Simulation summary

Within r2SCAN+SOC, Cu substituting for Pd in Y2PdGa in P21/m (1 in 8) is found to have a density of states within about 0.4 eV of the Fermi energy of 0.624 states/eV per atom.

La2RuPd in Fm-3m was studied in PET-OMat-S (machine-learned potential), where its cell volume per atom equals 23.7 A^3/atom.

The (0 0 1) facet of tetragonal RuGeSi in P4/nmm (5.4-Å-thick slab) was studied in GGA-PBEsol, where its specific surface energy equals 1.25 J/m².

NbMoWCrN2 in P4mm was studied in r²SCAN, where its computed band gap equals 0.00 eV.

The (1 0 0) facet of monoclinic Ga2MgGeO6 in C2/c (8.3-Å-thick slab) was studied in GAM, where its E_vac − E_CBM equals 4.52 eV.

Mn2Cr6Co in Immm was studied in r²SCAN (remark: doubtful: the cell and its end members may not have kept one structure), where its ΔH_mix relative to Mn8Co (I4/mmm) and Cr8Co (I4/mmm) equals -83.95 meV per atom.

Within OFR2, an atomically thin sheet of trigonal Lu2CAt2 in P-3m1 (1 ML) is found to have a VBM depth below vacuum of 4.26 eV.

The (0 0 1) facet of orthorhombic In3Te in Pnma (9.7-Å-thick slab) was studied in WC, where its work function equals 3.95 eV.

Within HSE, the (1 1 0) facet of tetragonal RbCsBr2F2 in I4mm (11.8-Å-thick slab) is found to have an E_vac − E_CBM of 2.67 eV.

The (0 1 0) facet of orthorhombic CoV5 in Cmmm (12.2-Å-thick slab) was studied in r²SCAN, where its work function equals 4.85 eV.

Within SevenNet-0 (machine-learned potential), monoclinic Fe3AlY4I4 in Cm (remark: doubtful: it includes the strain energy of another functional's geometry) is found to have a ΔHf of -0.81 eV per atom.

VCr2 in Cmcm was studied in GGA-PBEsol, where its density of states within about 0.2 eV of the Fermi energy equals 0.534 states/eV per atom.

Within SevenNet-l3i5 (machine-learned potential), tetragonal Cs2GeF2Cl4 in I4/mmm (remark: without LO-TO splitting) is found to have a highest phonon wavenumber at q = 0 (without LO–TO splitting) of 530 cm^-1.

Within GGA-PBEsol, a neutral F vacancy in NaMgCuF6 in P312 (27-atom cell) is found to have a computed widest gap in the density of states around EF of 3.462 eV and a computed E_LUMO − E_HOMO of 0.019 eV.

Within GGA-PBEsol, a Ni atom occupying a Fe lattice site in monoclinic FeCaSbO5 in C2/c (1 out of 4) is found to have a computed widest gap in the density of states around EF of 0.330 eV and a computed E_LUMO − E_HOMO of 0.330 eV.

The (0 1 0) facet of monoclinic Ga3InN2Sb2 in Cm (9.5-Å-thick slab) was studied in HSE, where its computed min. direct gap equals 0.991 eV.

A Fe atom occupying a Co lattice site in cubic CoMo3 in Pm-3n (1 out of 8) was studied in MS1 (remark: doubtful: it includes the strain energy of another functional's geometry), where its ΔE_sub equals -0.01 eV.

Within GGA-PBEsol, a neutral As-on-Si antisite (site 2 of 3) in a sheet of SiAs (36-atom cell) is found to have a computed widest gap in the density of states around EF of 1.074 eV and a computed E_LUMO − E_HOMO of 0.000 eV.

The (0 0 1) facet of tetragonal Ni4CaSi6 in I-42m (4.2-Å-thick slab) was studied in HSE (remark: doubtful), where its density of states within about 0.2 eV of the Fermi energy equals 0.286 states/eV per atom.

Within HSE, neutral Al on the La site in tetragonal AlY2LaC in P4/mmm (40-atom simulation cell) is found to have a density of states within about 0.4 eV of the Fermi energy of 0.303 states/eV per atom.

The (110) surface of CuZn3Ga in Cmcm (8.1 Å film) was studied in LDA, where its work function equals 4.51 eV.

The (110) surface of Mg2NbPd3 in P4/mmm (6.2 Å film) was studied in GGA-PBEsol, where its work function equals 4.13 eV.

monoclinic GaAl2Li3O6 in C2/m was studied in evGW0@r2SCAN, where its computed band gap equals 8.42 eV.

A neutral vacancy on the Se sublattice (site 2 of 6) in a sheet of Pt2SSe3 (pure-element reservoirs, 36-atom supercell) was studied in r²SCAN, where its formation energy equals 1.98 eV.